Simulation summary

According to r2SCAN+D3(BJ), Br substituting for S (site 1 of 6) in Sb2S3 in P-1 (1 out of 24) has a ΔE_sub of 0.50 eV.

According to r2SCAN, S substituting for Se (next to 3 In and 1 Mg) in MgMnIn4Se8 in R3m (1 out of 16) (remark: not the ground state) has a ΔE_sub of -0.22 eV.

At the mBEEF level, Mo substituting for Ta (site 2 of 3) in TiTa5C3 in R3 (1 out of 20) (remark: doubtful: it includes the strain energy of another functional's geometry) shows a ΔE_sub of 0.61 eV.

According to LDA, Hg substituting for Au in K2AuP in Cmcm (1 out of 8) (remark: doubtful: it includes the strain energy of another functional's geometry) has a ΔE_sub of 0.99 eV.

According to HSE06, vanadium substituting for Sn in Ca2SnO4 in Pbam (1 out of 4) has a ΔE_sub of -2.59 eV.

According to HSE06, Pb substituting for Ga in Ta4GaTe4Se4 in F-43m (1 out of 4) has a ΔE_sub of 2.06 eV.

At the OFR2 level, Sc substituting for Zr in ZrNi2Al5 in C2/m (1 out of 4) (remark: doubtful: it includes the strain energy of another functional's geometry) shows a ΔE_sub of 0.42 eV.

According to HSE06, Ag substituting for In (11-fold site) in ZrPtIn5 in P4/mmm (1 out of 20) has a ΔE_sub of -0.46 eV.

According to PBEsol, Si substituting for Ge in Nb2BGe in P63/mmc (1 out of 8) (remark: doubtful) has a ΔE_sub of -0.04 eV.

According to LDA, Sb substituting for Pb in MgPbBr4 in P2/m (1 out of 4) (remark: doubtful: it includes the strain energy of another functional's geometry) has a ΔE_sub of 2.17 eV.

According to PBEsol, Nb substituting for Pt in L1₂-ordered Pt3Ag (1 out of 24) has a ΔE_sub of -2.05 eV.

At the BEEF-vdW level, O substituting for F (site 3 of 3) in Pd2InF8 in C2/m (1 out of 24) (remark: doubtful: it includes the strain energy of another functional's geometry) shows a ΔE_sub of 2.66 eV.